{"formula": "ZnMe2 adsorbed on bare Cu(111)", "case": "coverage 1.14 per nm², reacted: split into ZnCH3 (on Cu) and CH3 (on Cu), 1 Zn-C bond opened", "xc": "vdW-DF2", "shortest bond from adsorbate C to surface Cu [Å]": 2.04}
{"formula": "Ir(111) slab, initially bare, with Br surface coverage of 5.2 atoms per square nanometre", "case": "removal of one surface atom as IrBr3(g), 0.76 nm² surface cell", "xc": "RPBE//r²SCAN+rVV10", "remark": "not checked against measurements; an upper bound", "energy of removal at the most favourable site found, using surface ligands where any are needed [eV]": 5.46}